First-principles data

At the PBEsol level, Cu substituting for Al at the Σ3 (112)[1-10] symmetric tilt grain boundary in L12 Al3Sc (one solute atom per 1.64 nm²) (remark: not checked against measurements) shows a segregation energy from a substitutional site in bulk Al3Sc (negative if bound) (most stable site) of -0.05 eV.

At the r2SCAN level, Sc substituting for Al at the coincidence interface of Al3Sc(111) with Ti(0001) (substituting for Al 1.2 Å from the interface plane, one antisite atom per 0.87 nm², matched at 1:4 surface cells, rotated by 0°, Ti strained by -1.6% and -1.6%) (remark: not checked against measurements; an idealized interface, with no sites tried inside the Ti) shows a segregation energy from a substitutional site in bulk Al3Sc (negative if bound) of 0.05 eV.

According to PBEsol, Sc substituting for Al at the coincidence interface of Al3Sc(111) with N-terminated TiN(111) (one antisite atom per 0.87 nm², matched at 1:4 surface cells, rotated by 0°, TiN strained by -3.4% and -3.4%) (remark: not checked against measurements; an idealized interface, with no sites tried inside the TiN) has a segregation energy from a substitutional site in bulk Al3Sc (negative if bound) (most stable site) of -1.67 eV.

At the r2SCAN level, Cu replacing Al at the coincidence interface of Al<sub>3</sub>Sc(111) with O-terminated α-quartz SiO<sub>2</sub>(0001) (A = 0.87 nm² per solute, coincidence lattice of 3:4 surface meshes, azimuthal rotation 30°, SiO<sub>2</sub> strained by 1.7% and 1.7%) (remark: not checked against measurements; an idealized interface, with no sites tried inside the SiO2; the partner has distorted; a lower structure may exist; the solute relaxes over 1 Å off that site) shows a segregation energy from a substitutional site in bulk Al3Sc (negative if bound) (most stable site) of -0.89 eV.

According to RPBE, copper on Al sites in the Al<sub>3</sub>Sc(111) / Ta-terminated WC-type TaN(0001) coincidence interface (A = 0.87 nm² per solute, coincidence lattice of 1:4 surface meshes, azimuthal rotation 0°, TaN strained by -1.6% and -1.6%) (remark: not checked against measurements; an idealized interface, with no sites tried inside the TaN) has a segregation energy from a substitutional site in bulk Al3Sc (negative if bound) (most stable site) of 0.29 eV.

At the r2SCAN level, Al substituting for Sc at the metastable form of the coincidence interface of Al3Sc(111) with N-terminated wurtzite AlN(000-1) (substituting on the most open Sc site, one antisite atom per 1.16 nm², matched at 4:13 surface cells, rotated by 13.9°, AlN strained by 3.2% and 3.2%) (remark: not checked against measurements; an idealized interface, with no sites tried inside the AlN; the clean interface may be only metastable) shows a segregation energy from a substitutional site in bulk Al3Sc (negative if bound) of -0.72 eV.

At the RPBE level, S substituting for Al at the coincidence interface of Al3Sc(111) with Si-terminated 3C-SiC(111) (one solute atom per 1.16 nm², matched at 4:13 surface cells, rotated by 13.9°, SiC strained by 4.1% and 4.1%) (remark: not checked against measurements; an idealized interface, with no sites tried inside the SiC) shows a segregation energy from a substitutional site in bulk Al3Sc (negative if bound) (most stable site) of -1.55 eV.

According to r2SCAN, substitutional Si on the Sc site at the Al<sub>3</sub>Sc(111)/Ru(0001) coincidence interface (Sc site, d = 0.7 Å from interface, 0.87 nm²/solute atom, surface cells 3:13, twist θ = 16.1°, ε(Ru) = 2.7% and 2.7%) (remark: not checked against measurements; an idealized interface, with no sites tried inside the Ru; the solute relaxes over 1 Å off that site) has a segregation energy from a substitutional site in bulk Al3Sc (negative if bound) of -1.93 eV.

At the r²SCAN+rVV10 level, Si substituting for Al at the coincidence interface of Al3Sc(111) with two sheets of graphene (substituting on the most compressed Al site, one solute atom per 0.87 nm², matched at 3:16 surface cells, rotated by 30°, graphene strained by 1.8% and 1.8%) (remark: not checked against measurements; an idealized interface, with no sites tried inside the graphene) shows a segregation energy from a substitutional site in bulk Al3Sc (negative if bound) of -0.35 eV.